formula; space group; case; functional; remark; result
TaWS4; Pmmn; sheet, 3 layers; rev-vdW-DF2; -; workfunction 6.07 eV
Sr2CoTcO6; I4/m; (100) surface, 8.2 Å film; N12; not the ground state; workfunction 4.47 eV
Ta2Hf2C3 (001); #12; d_slab = 10.6 Å; rev-vdW-DF2; -; DOS within ~0.2 eV of E_F 0.516 states/eV per atom
Al3FeSc4 (110); #123; d_slab = 11.3 Å; HSE06; -; theoretical bandgap 0.00 eV